Calculated properties

1. trigonal indium gallium nitride (InGaN$_2$) (P3m1): PET-OMat-S (machine-learned potential) average volume per atom 14 Å³ per atom
2. TiNiSi2 (Pmn21): PBEsol a 3.784 angstrom, b-axis length 5.434 angstrom, cell length c 4.940 angstrom, mass density 5.320 g/cc, average distance from each atom to its closest neighbor 2.399 angstrom, shortest Ni nearest-neighbour distance 2.344 angstrom
3. monoclinic Al$_8$As$_7$Sb (Pm), -1% isotropic strain within the (001) plane: HSE06@PBE calculated band-gap energy 1.8 eV
4. monoclinic AgAlSSe (Cc): PBE shortest Ag nearest-neighbour distance 2.556 angstrom, longest Ag–neighbour distance in the first coordination sphere 2.702 angstrom